When Cd₅ZnSTe₅ (P3m1, trigonal) is calculated with r²SCAN, the cell parameter a is 4.496 angstrom and the unit cell dimension c is 22.20 angstrom.
When a Ta₂Nb(100) slab (I4/mmm, tetragonal) (8.2 Å film) is calculated with vdW-DF-cx, the density of electronic states g(E) within roughly 0.2 eV on either side of the Fermi level is 0.872 states/eV per atom.
We ran r²SCAN+D4 on a Cu₂In(001) slab (Cmcm, orthorhombic) (8.5 Å film) and found that its work function is 4.5 eV.
When a (010)-oriented slab of MgHgS₂ (about 9 Å thick (on the ordered crystal's own axes), with Cd for the outermost Hg) is calculated with PBEsol+U, the conduction band minimum below the vacuum level is 4.5 eV.
When TaPt₂SSe₅ (P3m1, trigonal) is calculated with mBEEF, the density of electronic states g(E) within roughly 0.4 eV on either side of the Fermi level is 0.228 states/eV per atom.
We ran r²SCAN on Zr₃Co (Cmcm, orthorhombic) and found that its formation energy per atom is -0.2 eV/atom.
When substitutional Cd on the Si site in ε-CoSi (1 in 16) is calculated with r²SCAN, the ΔE_sub is 3.0 eV.
When a HgGa₄As₄S(112̄0) slab (R3m, rhombohedral) (4.0 Å film) is calculated with r²SCAN (remark: doubtful: the cells may differ in a second way, such as a distortion that only some of them made, so their differences needn't come from the stated change), the surface energy per unit area is 0.5 J/m².